Computed values

Crystal  Space group  Method  Result
Ag2BAsS4  Pmn21  r²SCAN  mass density 4.55 g/cm³
orthorhombic europium iron oxide (Eu3FeO6)  Cmc21  r2SCAN+U shifted to the HSE06 gap  refractive index n (λ → ∞) 2.06; ion-clamped dielectric constant 4.26; refractive index at 589 nm 2.15; birefringence Δn at long wavelengths 0.072; birefringence at 589 nm 0.091; Abbe number 13